Na2AgP (space group Cmcm), (001) surface plane; r²SCAN+rVV10; surface energy σ: 0.71 J/m^2
Mg4CdS5 (space group I-4m2); Boltzmann equation in r²SCAN; relative coherence contribution to the lattice thermal conductivity at 300 K (BTE, r2SCAN): 1.13 %; κL,max/κL,min at 300 K (r2SCAN, BTE): 2.53; r2SCAN BTE phonon thermal conductivity κph in the direction of poorest heat conduction at 300 K: 5.95 W/(m·K); ⟨Γ/ω⟩ (phonon BTE, r2SCAN, 300 K): 0.91 %; Tr(κL)/3 (r2SCAN, T = 300 K): 12.0 W/(m·K)
Cu2ZnIn2S5 (space group Cm); HSE06; calculated electronic band gap: 1.20 eV
AlGeTe3 (space group R-3); Meep, on r²SCAN with the gap of HSE06; polarization extinction ratio (PER) of the wire grid at 193 nm: 22.1 dB; WGP transmittance at 193 nm: 34 %